compound  space group  case  experimental value  method  remark  result
TiW  #11  -  -  PET-MAD-S 1.6 (machine-learned potential)  without LO-TO splitting  highest optical phonon frequency at Γ 251 cm^-1
Li2PbWO6  P4/m  -  -  DFT-r2SCAN  doubtful: it includes the strain energy of another functional's geometry  formation energy per atom -1.8 eV per atom
AgCoAl  #160  -  -  DFT-PBEsol  -  net magnetization 0.3 μ_B/atom
SnHfO3  I4/m  -  -  SevenNet-0 (machine-learned potential)  -  lowest zone-center optical phonon frequency (negative if imaginary) -50.48 cm^-1
Ge3N4  #220  -  Ge3N4 (phase not stated): formation enthalpy -65.3 kJ/mol (298 K)  PET-MAD-S 1.6+D3(BJ) (machine-learned potential)  -  formation energy per atom -0.2 eV per atom
ZrTiO4  #31  uniaxially strained by +3% along [100]  -  PET-MAD-S 1.6 (machine-learned potential)  -  V/N 19 Å³ per atom
zinc-blende SiGe  -  at a pressure of 4 GPa  Si0.5Ge0.5 (alloy, amorphous): optical gap 1.43 eV (film, hydrogenated a-Si,Ge:H, about 50 at.% Ge, magnetron sputtered, Tauc plot)  DFT-HSE06  -  computed band gap Eg 1.0 eV
Zn2AsBr  #3  -0.8% equibiaxial strain in (001)  -  PET-MAD-S 1.6+D3(BJ) (machine-learned potential)  -  energy relative to the unstrained structure 0.669 meV atom⁻¹; average in-plane normal stress (+ tensile, − compressive) -0.609 GPa
Sn2TaNb3Ge4Sb2  #107  -  -  WC  -  density of states N(E) averaged over approximately EF ± 0.4 eV 0.337 states/eV per atom
TaNbV2N4  #6  -  -  PET-OMat-S (machine-learned potential)  -  formation energy per atom -1.2 eV per atom
K2BiSbTe4  #12  -  -  PET-MAD-S 1.6 (machine-learned potential)  -  lowest zone-center optical phonon frequency (negative if imaginary) 39.28 cm^-1
Sr2NbTiO6  P4/mmm  -  -  BLYP  -  computed band gap Eg 0.0 eV
Ga2AlN2Sb  #156  -  -  DFT (LDA)  -  formation energy per atom -0.6 eV per atom
In2SbBi  #99  -2.4% equibiaxial strain in (110)  -  DFT (LDA)  -  V/N 28 Å³ per atom
ZnCdTe2  #156  -  -  DFT-PBE  -  V/N 33 Å³ per atom
SnSiO4  F-43m  at 5 GPa  -  B3LYP  -  computed direct gap Eg,dir 5.303 eV
Zr4In2BO  #164  at a pressure of 6 GPa  -  PET-OMAD-S (machine-learned potential)  -  V/N 17 Å³ per atom
TiO2  #137  at a pressure of 8 GPa  -  PET-MAD-S 1.6 (machine-learned potential)  -  lowest zone-center optical phonon frequency (negative if imaginary) -96.48 cm^-1
In2Ga2SSe3  -  sheet  -  DFT-HSE06  doubtful  ionization energy 6.6 eV
Cd2SSe  #123  uniaxially strained by -1.6% along [001]  -  PBEsol+D3  -  energy relative to the unstrained structure 2.351 meV atom⁻¹; uniaxial stress (tension positive) -2.384 GPa
Cd2Cl3Br  P3m1  -  -  PBE+D3(BJ)  doubtful  unit-cell edge length c 11.90 Å
Ga2AlN2As  #156  -  -  MACE-MPA-0 (machine-learned potential)  -  G_Hill 43.64 GPa; E_VRH 113.7 GPa; stiffness matrix element C11 149.3 GPa; stiffness matrix element C12 62.76 GPa; stiffness matrix element C13 65.47 GPa; stiffness matrix element C33 183.6 GPa
Li3Au  #225  -  -  revPBE+D3(BJ)  -  stiffness matrix element C44 35.27 GPa; Voigt-Reuss-Hill Poisson ratio ν_VRH 0.368
NbWTe4  -  sheet, in-plane uniaxial ε = +3%, ⊥ shortest lattice translation, other dimensions kept constant  -  DFT-PBEsol  -  mean nearest-neighbour (NN) spacing 2.734 Å; z_max − z_min of the atomic positions 3.788 Å; shortest center-to-vertex distance in the W coordination polyhedron 2.721 Å; maximum first-shell W–neighbour separation r_max 2.737 Å
Ta5V3N8  #42  +2.25% shear, axes [001] and [100]  -  DFT (LDA)  -  density of states N(E) averaged over approximately EF ± 0.4 eV 0.136 states/eV per atom
TaWCo6  #123  -3.6% equibiaxial strain in (001)  -  DFT-PBEsol  -  strain component in the direction normal to (001) 3.482 %
Ga2TeS  R-3m  -  -  PET-MAD-S 1.6 (machine-learned potential)  -  lowest zone-center optical phonon frequency (negative if imaginary) 14.95 cm^-1
GeSn2C2  #160  -  -  r²SCAN+rVV10  -  V/N 17 Å³ per atom
CuGaO2  #156  -  -  r²SCAN+D4  -  Fermi-surface average of vF 1.709 10⁵ m/s; spin polarization around the Fermi energy -58.64 %; largest single-site spin moment (m_max) 0.181 μB
Nb8C3N5  #38  uniaxially strained by +2.25% along [010]  -  DFT-PBEsol  -  unit-cell parameter a 2.959 Å; lattice constant b 11.64 Å; unit-cell edge length c 10.24 Å; theoretical density 8.000 g/cc; mean nearest-neighbour (NN) spacing 2.235 Å; shortest center-to-vertex distance in the Nb coordination polyhedron 2.231 Å
Ca2HfSnO6  Fm-3m  -  -  DFT-r2SCAN  doubtful: it includes the strain energy of another functional's geometry  formation energy per atom -3.0 eV per atom
Hf4TiO10  #12  -  -  MACE-MPA-0 (machine-learned potential)  -  lowest zone-center optical phonon frequency (negative if imaginary) -145.7 cm^-1